At the MACE-MPA-0+D3(BJ) (machine-learned potential) level, InGa3Se2S2 (P3m1) (-3% uniaxial strain along [1-100]) shows a strain energy per atom of 5.574 meV/atom and a longitudinal stress in uniaxial tension (+) or compression (−) of -2.440 GPa.

At the PET-OMAD-S+D3(BJ) (machine-learned potential) level, titanium dioxide (TiO2) (P3_121) (ε_biax = -1% in the (0001) plane) shows a strain energy per atom of 0.165 meV/atom and an average in-plane normal stress (+ tensile, − compressive) of -0.180 GPa.

At the r²SCAN level, ordered In0.25Sc0.75N (Pmm2) (ε_biax = +3% in the (001) plane) shows a strain energy per atom of 15.53 meV/atom and an average in-plane normal stress (+ tensile, − compressive) of 5.811 GPa.

At the MACE-MPA-0 (machine-learned potential) level, the tantalum molybdenum nitride TaMoN2 (P6_3/mmc) (+1.5% biaxial strain in (10-10), no Poisson relaxation) shows a strain energy per atom of 12.52 meV/atom and an average in-plane normal stress (+ tensile, − compressive) of 12.08 GPa.

According to rigid-ion Morse (force field), ordered Mg0.25Zn0.75O (P3m1) (ε_biax = +1.2% in the (11-20) plane) has a strain energy per atom of 1.626 meV/atom and an average in-plane normal stress (+ tensile, − compressive) of 1.908 GPa.

At the PBEsol level, Ti3AlN (Pm-3m) (+1% uniaxial strain along [110]) (remark: doubtful) shows a strain energy per atom of 0.435 meV/atom.

According to r²SCAN, Cd1 N2 Si1 (R3m) (ε_biax = +0.5% in the (0001) plane) has a strain energy per atom of 0.499 meV/atom and an average in-plane normal stress (+ tensile, − compressive) of 1.419 GPa.

According to r²SCAN, KNbO3 (P4mm) (-2.25% uniaxial strain along [110]) has a strain energy per atom of 5.411 meV/atom and a longitudinal stress in uniaxial tension (+) or compression (−) of -5.881 GPa.

At the PBE+D3 level, ordered In0.5Al0.5As0.5Sb0.5 (Pm) (+0.75% [100] uniaxial strain) shows a strain energy per atom of 0.385 meV/atom and a longitudinal stress in uniaxial tension (+) or compression (−) of 0.549 GPa.

At the rVV10 level, the lead strontium titanium oxide PbSrTi2O6 (P4mm) (-3% [110] uniaxial strain) (remark: doubtful: it relaxed to a cell whose proportions differ from the given one's by over 8%) shows a strain energy per atom of 8.522 meV/atom and a longitudinal stress in uniaxial tension (+) or compression (−) of -7.024 GPa.

According to MACE-MPA-0 (machine-learned potential), Be2ZnCdO4 (Pm) (-1.5% uniaxial strain along [100], other dimensions held) has a strain energy per atom of 1.566 meV/atom and a longitudinal stress in uniaxial tension (+) or compression (−) of -3.358 GPa.

At the PET-OMat-S+D3(BJ) (machine-learned potential) level, Sc2InAl2N5 (R-3m) (+4.5% shear strain between [11-20] and [1-100]) shows a strain energy per atom of 9.722 meV/atom and a shear stress of 6.746 GPa.

At the PET-OMat-S (machine-learned potential) level, the Co-Cu compound Co3Cu (I4/mmm) (ε_biax = -1.6% in the (110) plane) shows a strain energy per atom of 5.992 meV/atom and an average in-plane normal stress (+ tensile, − compressive) of -5.454 GPa.

According to PBEsol, ordered Sn0.5Ge0.25Si0.25O2 (C2) (ε_biax = +1.5% in the (100) plane) has a strain energy per atom of 0.289 meV/atom and an average in-plane normal stress (+ tensile, − compressive) of 0.454 GPa.

According to PET-MAD-S 1.6 (machine-learned potential), W2MoN3 (P-6m2) (+2% biaxial strain in the (0001) plane) has a strain energy per atom of 12.37 meV/atom and an average in-plane normal stress (+ tensile, − compressive) of 9.417 GPa.

At the PBEsol level, the tantalum niobium oxide TaNbO5 (Pm) (ε_biax = -1.2% in the (001) plane) shows a strain energy per atom of 4.987 meV/atom and an average in-plane normal stress (+ tensile, − compressive) of -4.684 GPa.